Q: What does PET-OMat-S (machine-learned potential) give for Pt2ZrMgSr (space group I-4m2)?
A: The formation energy is -0.8 eV per atom.